Simulation summary

HSE06 gives a Sr dopant on a Hf site complexed with a N dopant on an O site (Sr_Hf–N_O) in baddeleyite-type HfO2 (charge +2, spin 1/2, on the O site with 3 Hf at a mean 2.08 Å, about C1 symmetry, nucleus: Hf with 7 O at 2.05 to 2.25 Å and 1 N at 2.91 Å, 2.91 Å from the atom with the most spin) (remark: the isotropic part lacks core polarization) a ¹⁷⁷Hf A-tensor eigenvalue of smallest magnitude of 18.7 MHz, a ¹⁷⁷Hf HFC principal value Aii (second largest in magnitude) of 18.9 MHz and a ¹⁷⁷Hf HFC principal value Aii (greatest in magnitude) of 23.4 MHz.